Within PBEsol ΔSCF on r²SCAN+rVV10 geometries, a Cl atom (bonded to Ta, and to Ru of the surface; one of 4 alike) of intact adsorbed TaCl5 on clean RuAl(110) surface (coverage 1.00 per nm²) (remark: not checked against measurements; at best metastable, as a reacted form is lower) is found to have a Cl 2p3/2 core-electron binding energy (CEBE) shift vs. isolated TaCl5 (Cl attached to Ta, 2.32 Å from the adjacent heavy atom), with the work function of the surface without adsorbate added of -1.91 eV.
Within DFT (PBEsol), Sc-doped rocksalt AlN with 41.7% of the cation sites substituted (stress-free, one quasi-random Al28Sc20N48 cell) (remark: the same calculation in r2SCAN+rVV10 missed its lab check) is found to have an energy relative to the wurtzite phase of -26.6 meV per formula unit.
the reaction TiCl2(OH)2(g) + e⁻ → TiCl2(OH)⁺(g) + OH(g) + 2e⁻ was studied in PBE0-D3(BJ)//ωB97X-D3(BJ) (remark: not checked against measurements), where its thermodynamic energy threshold E_thr at 0 K equals 12.76 eV.
gaseous ZnEt(OMe) (name: ethyl(methoxo)zinc) was studied in CCSD(T)//ωB97X-D3(BJ) (remark: not checked against measurements), where its vertical ionization potential equals 9.54 eV and its adiabatic ionisation potential (AIP) equals 9.13 eV.
Within optB88-vdW//r²SCAN+rVV10, the reaction O-H* + MoO2Cl2 → O-MoO2Cl* + HCl at a full inhibitor layer of 1,2,4-triazole (bound by triazole + OH* → C2H2N3* + H2O; 2.7 per nm²), less one molecule per cell, on amorphous Al2O3 with 7.2 OH per nm² (1.11 nm² cell) (remark: not checked against measurements; one patch of a glass that a learned potential made; the slab has a lower form) is found to have a transition-state energy relative to the separated reactants of -0.80 eV, a reaction barrier from the adsorbed state of 0.67 eV and an overall reaction energy, separated reactants to separated products of -0.78 eV.
gaseous WCl5(OH)⁺ (doublet, cation of: pentachloro(hydroxo)tungsten) was studied in ωB97X-D3(BJ), where its ZPE correction equals 0.563 eV, its lowest harmonic wavenumber ν̃_min equals 46 1/cm and its highest harmonic frequency equals 3819 1/cm.
a free-standing (110) film of 8 cation layers cut from tetragonal (P42/nmc) ZrO2 (indexed on a 3.6 × 3.6 × 5.2 Å cell, with 2 × (O replaced by 2 F) on each face per 26 Å² cell) was studied in r²SCAN+rVV10 (remark: not checked against measurements; it may have no barrier to the lower form; only metastable), where its magnitude of the in-plane cation–anion polar displacement at the film center equals 0.021 Å and its magnitude of the out-of-plane cation–anion polar displacement at the film center equals 0.000 Å.
Within hybrid DFT (HSE06), the B_Ga–N_i pair in GaN (gallium nitride) (charge +1, spin 1, about Cs symmetry, nucleus: Ga with 4 N at 1.90 to 1.96 Å, 2.74 Å from the atom with the most spin, mean of 2 alike) is found to have a ⁶⁹Ga quadrupole coupling constant of 44.4 MHz, a quadrupole asymmetry parameter of 0.15, a spin-up minus spin-down electron count in the atom's Voronoi cell of 0.032 electrons, a s-orbital spin population in the atom's PAW sphere of 0.006 electrons, a site-projected net spin of p character (PAW sphere) of 0.024 electrons and a d-projected spin magnetization within the atom's PAW sphere of 0.012 electrons.